Computed values

Within hybrid DFT (HSE06), P on Si's site next to interstitial C in 4H-SiC [P63mc] (4H polytype, charge 0, spin 1/2, on the hexagonal site of Si, about Cs symmetry, nucleus: C with 1 C at 1.40 Å and 3 Si at 1.83 to 1.88 Å, 1.4 Å from the atom with the most spin) is found to have an isotropic ¹³C hyperfine coupling a of -4.73 MHz, an axial ¹³C hyperfine coupling b (A∥ = a + 2b) of 12.2 MHz, a net spin on the atom (in its Voronoi cell) of 0.122 electrons, a net s spin on the atom (in its PAW sphere) of 0.001 electrons and a net p spin on the atom (in its PAW sphere) of 0.055 electrons.